Computed values

amorphous Si40C44H60 (SiC:H, [H] = 42 at.%), reaction Si-CH3 + H2 → Si-H + CH4 of one molecule with one Si-CH3 bond, at one 1.86 Å bond picked as typical, with the attacked Si bonded to 4 C, and the leaving C to 3 H and 1 Si at angles of 107°, 113° and 114° to the bond, in the product | r²SCAN+rVV10 (remark: the glass is a bond-switching model) | d(Si–H) between the attacked atom and the attacking atom from the molecule: 1.49 angstrom
carbon-doped oxide (SiCOH) with one CH3 for every three Si (amorphous Si30C10O55H30 model), reaction Si-CH3 + H2 → Si-H + CH4 of one molecule with one Si-CH3 bond, at one 1.83 Å bond picked for a low transition state, with the attacked Si bonded to 3 O and 1 C, and the leaving C to 3 H and 1 Si at angles of 107°, 112° and 113° to the bond, in the product | r²SCAN+rVV10 (remark: the glass is a bond-switching model) | d(Si–H) between the attacked atom and the attacking atom from the molecule: 1.46 angstrom